Simulation summary

| formula | symmetry | case | method | remark | σ$_{true}$ at first loss of stability (by phonon softening) [GPa] | tensile ε$_{eng}$ at instability onset [%] |
|---|---|---|---|---|---|---|
| Ru | Fm$\bar{3}$m | uniaxial tension along [100] superimposed on a constant hydrostatic pressure of 4 GPa, other stress components relaxed, stress and strain relative to the hydrostatic state | r2SCAN | not checked against measurements; approximate; only a few wavevectors were tested | 24.6 | 7.3 |
| Al3 Sc1 | Pm$\bar{3}$m | L1_2 structure, at 8 GPa hydrostatic pressure, uniaxial tension along [100], other stresses relaxed, stress and strain measured from the pressurized state | r2SCAN | not checked against measurements; approximate; only a few wavevectors were tested | 21.6 | 15.6 |